Calculated properties

At the r2SCAN level, Rh2Ga (space group Pnma) shows a CIE L* of 86, a CIELAB a* of -2, a b* coordinate in CIELAB colour space of 6 and a chroma C* of 7. According to r2SCAN, La3Pd2B2N3 (space group I4/mmm, no. 139) has a CIE L* of 55, a CIELAB a* of 4, a b* coordinate in CIELAB colour space of -6 and a chroma C* of 7. According to r2SCAN, Sc2Pt4GaSi3 (space group P-4m2) has a CIE L* of 72, a CIELAB a* of 4, a b* coordinate in CIELAB colour space of 0.00 and a chroma C* of 4. At the r2SCAN level, Ni2PtAu (space group P4/nmm) shows a CIE L* of 85, a CIELAB a* of 1, a b* coordinate in CIELAB colour space of 5 and a chroma C* of 5. According to r2SCAN, La2Zn17 (space group R-3m, no. 166) has a CIE L* of 86, a CIELAB a* of -2, a b* coordinate in CIELAB colour space of -2 and a chroma C* of 3. According to r2SCAN, Sc3CuC4 (space group Immm, no. 71) has a CIE L* of 70, a CIELAB a* of 5, a b* coordinate in CIELAB colour space of 9 and a chroma C* of 10. At the r2SCAN level, ScRuB4 (space group Pbam, no. 55) shows a CIE L* of 74, a CIELAB a* of -4, a b* coordinate in CIELAB colour space of 1 and a chroma C* of 5. At the r2SCAN level, SmRhSi3 (space group I4mm) shows a CIE L* of 79, a CIELAB a* of 1, a b* coordinate in CIELAB colour space of 2 and a chroma C* of 2. According to r2SCAN, Nb2Rh3Ir3 (space group Pmmm, no. 47) has a CIE L* of 83, a CIELAB a* of 2, a b* coordinate in CIELAB colour space of -3 and a chroma C* of 4. At the r2SCAN level, Pt7GaGe2 (space group I4/mmm) shows a CIE L* of 82, a CIELAB a* of -2, a b* coordinate in CIELAB colour space of 2 and a chroma C* of 3. At the r2SCAN level, Mg3Au4Ge (space group R-3m, no. 166) shows a CIE L* of 91, a CIELAB a* of 0.00, a b* coordinate in CIELAB colour space of -1 and a chroma C* of 1. At the r2SCAN level, Sc4PTe3 (space group Cmmm, no. 65) shows a CIE L* of 61, a CIELAB a* of 2, a b* coordinate in CIELAB colour space of 4 and a chroma C* of 4.